Simulation summary

We ran r2SCAN on IrLaO3ScSiSr in P4/nmm and found that its shear modulus is 78 GPa and its Young's modulus is 195 GPa.

When Sc2CuAs in Pmmn is calculated with r2SCAN, the volume is 19.4 Å³ per atom.

When Ti29O14N21 in R-3 is calculated with r2SCAN, the share of the equilibrium shape on its main form of face is 52 %, the flatness of the equilibrium shape is 2.59, the elongation of the equilibrium shape is 1, the sphericity of the equilibrium shape is 0.73 and the formation energy of a 5 nm particle is -2.260 eV per atom.

When O6Rh3Ru in R3 is calculated with r2SCAN, the volume is 10.6 Å³ per atom.

When NiSeSi3Y2(010) in Cmcm (no spin) is calculated with r2SCAN, the work function is 5.68 eV.

We ran r2SCAN+U on Ba4CrMn4O28P7 in P1 and found that its volume is 13.4 Å³ per atom.

When Mo3Sc in P3m1 is calculated with r2SCAN, the magnetic moment is 0.00 μB per atom.

When IrO4Pt(010) in Cmmm (slab: large) is calculated with r2SCAN, the adsorption energy of OH by r2SCAN is 0.20 eV, the adsorption energy of OOH by r2SCAN is 3.29 eV and the adsorption energy of OH less that of OOH by r2SCAN is -3.09 eV.

When CsYCdSe3 in Cmcm is calculated with r2SCAN+rVV10, the bulk modulus is 27 GPa.

We ran r2SCAN on NaNb2O4 in Pmmn and found that its formation energy is -2.56 eV per atom.

We ran RPBE on rock-salt CHf(100) in Fm-3m (remark: on (100), next to C and Hf) and found that its barrier to splitting gaseous N2 in RPBE is 2.21 eV, its barrier to splitting adsorbed N2 in RPBE is 2.30 eV, its transition-state energy for splitting N2 in RPBE is 2.21 eV and its energy of N2's fragments side by side in RPBE is 0.34 eV.

We ran r2SCAN on Bi2O5Zr(001) in Pnma and found that its surface energy is 0.65 J/m².

We ran r2SCAN on FeRh2Zn(103) in P4/mmm and found that its surface energy is 2.22 J/m².

When TaV2Sn2C2 in P-3m1 is calculated with PBEsol, the density is 9.06 g/cm³, the energy above competing phases is 63 meV/atom and the states at Fermi level is 0.78 per eV per atom.

We ran r2SCAN on B2ScW in Cmcm and found that its formation energy is -0.51 eV per atom.

We ran r2SCANh on ordered Sr8AuZr1.5Ti5.5O24 in P1 and found that its volume is 12.5 Å³ per atom.